Computed values

Sr3TiAl2O9 in P-3m1 by optB88-vdW (remark: doubtful: it includes the strain energy of another functional's geometry) → E_f -3.27 eV atom⁻¹
Nb3Ru4Sn in R-3m by optB88-vdW (remark: doubtful: it includes the strain energy of another functional's geometry) → E_f -0.10 eV atom⁻¹
Ag5Pd5Sn2 in Pmmm, Pmmm site ordering, fraction of unlike pairs = 33% by r2SCAN → E_f -0.19 eV atom⁻¹
MgHgZnTe3 in Imm2 by LDA → E_f -0.39 eV atom⁻¹
Sc4ZrCd5 in P4/mmm by r2SCAN+D3(BJ) → E_f -0.30 eV atom⁻¹
HgSnSTe in P4/mmm by PET-MAD-S 1.6 (machine-learned potential) → E_f -0.14 eV atom⁻¹
C8H10Se4 in P2_1 by LDA (remark: doubtful: it includes the strain energy of another functional's geometry) → E_f 0.02 eV atom⁻¹
Pb2HgSTe2 in I4/mmm by PBEsol → E_f -0.23 eV atom⁻¹
ZnSiO3 in R3c by RPA@r2SCAN (remark: doubtful: it includes the strain energy of another functional's geometry) → E_f -2.35 eV atom⁻¹ [experimental value: ZnSiO3 (phase not stated): formation enthalpy = -294.6 kcal/mol (298 K)]
Cu8Al in C2/m by BLYP (remark: doubtful: it includes the strain energy of another functional's geometry) → E_f -0.06 eV atom⁻¹
MgHg5Se6 in R3 by r2SCAN → E_f -0.43 eV atom⁻¹
P2Se3 in P-3m1 by RPA@r2SCAN → E_f 0.13 eV atom⁻¹
HfMo2Se4Te2 in Cm by rVV10 → E_f -0.55 eV atom⁻¹
Mo2HfSe6 in C2/m by r2SCAN+rVV10 → E_f -0.87 eV atom⁻¹
Cu6Ge in R-3m by r2SCAN → E_f 0.04 eV atom⁻¹
InGa2S4 in Pm by r2SCAN+D3(BJ) → E_f -0.72 eV atom⁻¹
C2H6Te6 in P2_1/c by LDA (remark: doubtful: it includes the strain energy of another functional's geometry) → E_f 0.44 eV atom⁻¹
Ta2CrPd9 in P4/mmm by PBEsol → E_f -0.36 eV atom⁻¹
AlLuO3 in R-3c by PBEsol → E_f -3.14 eV atom⁻¹
ZrPdSb in Pnma by MS-PBEl → E_f -0.86 eV atom⁻¹
TaPd7 in I4/mmm by optB86b-vdW (remark: doubtful: it includes the strain energy of another functional's geometry) → E_f -0.33 eV atom⁻¹
vacancy-ordered double perovskite Cs2TiI6 by r2SCAN → E_f -1.49 eV atom⁻¹
Bi10Te3 in R-3m by SG4 (remark: doubtful: it includes the strain energy of another functional's geometry) → E_f -0.07 eV atom⁻¹
LiPtPd2 in P4/mmm by r2SCAN → E_f -0.33 eV atom⁻¹